First-principles data

| Crystal | Symmetry | System | Functional | Remark | Result |
|---|---|---|---|---|---|
| hexagonal Ti2GaN | P6_3/mmc | substitutional Fe on the Ga site, 1 in 8 | N12 | doubtful | net magnetic moment of the simulation cell (spin only) 1.239 μB |
| tetragonal BaZnSe2 | P4_2/m | substitutional Sb on the Zn site, 1 in 8 | r2SCAN meta-GGA | - | net magnetic moment of the simulation cell (spin only) 1 μB; largest single-site spin moment (m_max) 0.211 μB |
| cubic TiFeIrGa | F-43m | substitutional Pt on the Ir site, 1 in 8 | SCAN+rVV10 | - | net magnetic moment of the simulation cell (spin only) 1.001 μB; largest single-site spin moment (m_max) 0.597 μB |
| M-YTaO4 | C2/c | substitutional Mn on the Ta site, 1 in 4 | DFT (PBEsol) | - | net magnetic moment of the simulation cell (spin only) 2 μB; largest single-site spin moment (m_max) 1.673 μB |
| orthorhombic In3Ga5P2Sb6 | Pmm2 | neutral P-site vacancy (next to 4 Ga), 32-atom cell | r2SCAN meta-GGA | doubtful | net magnetic moment of the simulation cell (spin only) 0.499 μB; largest single-site spin moment (m_max) 0.046 μB |
| monoclinic Li3AlGa2O6 | C2/m | substitutional Ni on the Li site (site 2 of 2), 1 in 12 | mBJ | - | net magnetic moment of the simulation cell (spin only) 1 μB; largest single-site spin moment (m_max) 0.990 μB |
| monoclinic Ba2LaTaO6 | C2/m | substitutional Rb on the Ba site, 8.33% Rb | r2SCAN meta-GGA | - | net magnetic moment of the simulation cell (spin only) 1 μB; largest single-site spin moment (m_max) 0.065 μB |
| rhombohedral SnSb2Te4 | R-3m | substitutional Nb on the Sb site, 1 in 8 | DFT (PBEsol) | - | net magnetic moment of the simulation cell (spin only) 2 μB; largest single-site spin moment (m_max) 1.965 μB |
| orthorhombic AgCu2PS4 | Pmn2_1 | substitutional Br on the S site (site 1 of 3), 1 in 16 | DFT (PBEsol) | - | net magnetic moment of the simulation cell (spin only) 0.998 μB; largest single-site spin moment (m_max) 0.159 μB |
| cubic Ni2GeO4 | Fd-3m | substitutional Au on the Ge site, 1 in 4 | MS-PBEl | doubtful | net magnetic moment of the simulation cell (spin only) 13 μB; largest single-site spin moment (m_max) 1.558 μB |
| Magnéli phase Ti5O9 | - | substitutional As on the O site (site 8 of 9), 1 in 18 | HSE12s | - | net magnetic moment of the simulation cell (spin only) 3 μB; largest single-site spin moment (m_max) 0.714 μB |
| orthorhombic RbSn2Cl5 | Fmmm | substitutional Au on the Sn site, 1 in 8 | DFT-LDA | doubtful | net magnetic moment of the simulation cell (spin only) 0.117 μB; largest single-site spin moment (m_max) 0.021 μB |